{"formula": "silver aluminum telluride Ag2AlTe3", "sg": "Cc, No. 9", "xc": "MGGAC", "density of states within about 0.4 eV of the Fermi level [states/eV per atom]": 0.493}
{"formula": "intermetallic Y2ScZn", "sg": "P4mm, No. 99", "case": "Lu dopant on an Y site (next to 1 Sc, 8 Y and 4 Zn), 1 in 16", "xc": "vdW-DF2", "density of states within about 0.4 eV of the Fermi level [states/eV per atom]": 1.329}
{"formula": "W4V3C2N5", "sg": "P3m1, No. 156", "xc": "mBEEF", "density of states within about 0.4 eV of the Fermi level [states/eV per atom]": 0.303}
{"formula": "Ca6ZnAl", "sg": "C2/m", "case": "neutral Zn interstitial, 32-atom cell", "xc": "HSE12s", "density of states within about 0.4 eV of the Fermi level [states/eV per atom]": 0.645}
{"formula": "AuIn", "sg": "P21/m", "xc": "DFT-PBEsol", "remark": "doubtful: it relaxed to a cell whose proportions differ from the given one's by over 8%", "density of states within about 0.4 eV of the Fermi level [states/eV per atom]": 0.290}
{"formula": "calcium gold copper phosphide Ca2AuCuP2", "sg": "P-6m2, No. 187", "case": "neutral Au on the Ca site, 24-atom cell", "xc": "HISS", "remark": "doubtful: the average over energy may be far from the value at the Fermi level itself, and can even change the other way", "density of states within about 0.4 eV of the Fermi level [states/eV per atom]": 0.081}
{"formula": "calcium copper oxide CaCuO2", "sg": "P4/mmm, No. 123", "xc": "PBEsol+D3(BJ)", "density of states within about 0.4 eV of the Fermi level [states/eV per atom]": 0.194}
{"formula": "A15 V3Ge", "sg": "Pm-3n", "case": "Cu substituting for V, 1 in 24", "xc": "DFT-r2SCAN", "density of states within about 0.4 eV of the Fermi level [states/eV per atom]": 0.978}
{"formula": "PtPd4InGe", "sg": "P4/mmm", "xc": "r2SCAN+rVV10", "density of states within about 0.4 eV of the Fermi level [states/eV per atom]": 0.437}
{"formula": "2H-NbS2", "case": "As dopant on a S site, 1 in 16", "xc": "rVV10", "remark": "doubtful: the cells may differ in a second way, such as a distortion that only some of them made, so their differences needn't come from the stated change", "density of states within about 0.4 eV of the Fermi level [states/eV per atom]": 0.663}
{"formula": "intermetallic Pt3Al", "sg": "P4/mbm, No. 127", "case": "Pb dopant on an Al site, 1 in 8", "xc": "vdW-DF-cx", "density of states within about 0.4 eV of the Fermi level [states/eV per atom]": 0.562}
{"formula": "intermetallic CrFe5Ni6", "sg": "C2/m, No. 12", "case": "neutral Cr on the Fe site (next to 1 Cr, 3 Fe and 8 Ni), 24-atom cell", "xc": "DFT-PBEsol", "remark": "doubtful", "density of states within about 0.4 eV of the Fermi level [states/eV per atom]": 1.007, "spin polarisation near the Fermi level [%]": -21.42, "net spin moment of the cell [μB]": 24.29, "largest spin moment on one atom [μB]": 2.552}
{"formula": "MnRuFeAl", "sg": "R3m", "case": "neutral Mn-on-Al antisite, 32-atom cell", "xc": "DFT-PBEsol", "density of states within about 0.4 eV of the Fermi level [states/eV per atom]": 0.729, "spin polarisation near the Fermi level [%]": 13.96, "net spin moment of the cell [μB]": 3.487, "largest spin moment on one atom [μB]": 2.638}
{"formula": "Hf2CSb", "sg": "P63/mmc, No. 194", "case": "neutral Hf vacancy, 32-atom cell", "xc": "DFT-PBEsol", "density of states within about 0.4 eV of the Fermi level [states/eV per atom]": 0.427}
{"formula": "BaPd3Ga4", "sg": "P4/mmm", "xc": "HISS", "density of states within about 0.4 eV of the Fermi level [states/eV per atom]": 0.339}
{"formula": "intermetallic NbWMoCo5", "sg": "Amm2, No. 38", "xc": "DFT-PBEsol", "density of states within about 0.4 eV of the Fermi level [states/eV per atom]": 1.078, "spin polarisation near the Fermi level [%]": 1.45, "largest spin moment on one atom [μB]": 0.455}
{"formula": "W3NbSe7Te", "sg": "P3m1, No. 156", "xc": "mBEEF", "density of states within about 0.4 eV of the Fermi level [states/eV per atom]": 0.294}
{"formula": "TiV2C2", "sg": "Immm", "case": "N substituting for C, 12.5% N", "xc": "DFT-HSE06", "density of states within about 0.4 eV of the Fermi level [states/eV per atom]": 0.285}
{"formula": "scandium bismuth oxide Sc2BiO2", "sg": "I4/mmm, No. 139", "case": "As dopant on a Bi site, 1 in 5", "xc": "DFT-PBEsol", "density of states within about 0.4 eV of the Fermi level [states/eV per atom]": 0.138}
{"formula": "tantalum silicide Ta3Si", "sg": "P1, No. 1", "case": "Nb dopant on a Ta site (4-fold site), 1 in 24", "xc": "BEEF-vdW", "density of states within about 0.4 eV of the Fermi level [states/eV per atom]": 0.667}
{"formula": "niobium tungsten vanadium sulfide Nb2WVS8", "sg": "Pmm2, No. 25", "xc": "HSE06+D3(BJ)", "remark": "doubtful: a missing or small moment may come from starting with too little spin, or none", "density of states within about 0.4 eV of the Fermi level [states/eV per atom]": 0.434}
{"formula": "zirconium silicide Zr2Si", "sg": "I4/mcm, No. 140", "xc": "DFT (LDA)", "density of states within about 0.4 eV of the Fermi level [states/eV per atom]": 0.590}
{"formula": "ordered HfZr1.5Ti0.5In", "sg": "Fmmm, No. 69", "xc": "vdW-DF-cx", "density of states within about 0.4 eV of the Fermi level [states/eV per atom]": 1.004}
{"formula": "iron cobalt fluoride FeCo2F6", "sg": "P-31m, No. 162", "case": "Al dopant on a Co site, 1 in 6", "xc": "DFT-HSE06", "remark": "doubtful: it relaxed to a cell whose proportions differ from the given one's by over 8%", "density of states within about 0.4 eV of the Fermi level [states/eV per atom]": 0.154, "spin polarisation near the Fermi level [%]": -99.91, "net spin moment of the cell [μB]": 2, "largest spin moment on one atom [μB]": 3.595}